First-principles data

crystal	space group	system	method	remark	result
Ni2AsSe2	-	two-dimensional (2D) nanosheet	r2SCAN+D3(BJ)	-	work function Φ 5.33 eV
MnPtNi6	P4/mmm	2 + 2 superlattice	DFT (PBEsol)	-	net magnetization 0.86 μB/atom
CsKCAs2	Cm, #8	1 + 1 superlattice	AM05	doubtful	CBM effective mass 1.05 m₀
LiPd4In	F-43m, #216	-	DFT (PBEsol)	-	N(E) within ~0.4 eV of EF 0.609 states/eV per atom
ScAlTe3	Imm2, #44	1 + 1 superlattice	DFT (r2SCAN)	doubtful	CBM effective mass 1.67 m₀
ordered Ga0.5Al0.5Se0.5S0.5	-	two-dimensional (2D) nanosheet, two layers, turned 180°, Se over Se	HSE06+D3	-	calculated band gap 2.29 eV
Sr2La2CoRh	Amm2	1 + 1 superlattice	BEEF-vdW	-	N(E) within ~0.4 eV of EF 1.072 states/eV per atom
IrIn2Sn2	P4/nbm, #125	2 + 2 superlattice	DFT (r2SCAN)	-	heat of formation -0.16 eV/atom
AgCu2I2Br2	Cmm2, #35	1 + 1 superlattice	GFN1-xTB (tight binding)	-	mean atomic volume 31.4 Å3/atom
A15 Mo3Ge	Pm-3n, #223	-	DFT (LDA)	-	N(E) within ~0.4 eV of EF 0.522 states/eV per atom
FeCoC	P21212, #18	2 + 2 superlattice	DFT (r2SCAN)	-	N(E) within ~0.4 eV of EF 0.769 states/eV per atom; near-EF spin polarization -48.78 %; highest spin moment of any atom 1.998 μ_B
Ni4CuAgPb2	Pmm2, #25	1 + 1 superlattice	DFT (r2SCAN)	-	heat of formation 0.20 eV/atom